First-principles data

## Cd2LuPt (space group Cmcm)
PET-OMat-S (machine-learned potential) results
formation energy per atom: -0.6 eV/atom

## Y₅CoPd₄ (space group P4/mmm, No. 123)
PET-OMat-S (machine-learned potential) results
formation energy per atom: -0.7 eV/atom

## Sc4In3N7 (space group I4/mmm), I4/mmm order with 57% unlike pairs
r2SCAN results
formation energy per atom: -1.2 eV/atom

## InGaAl₈As₄Sb₆ (space group Pm, No. 6)
WC results
formation energy per atom: -0.2 eV/atom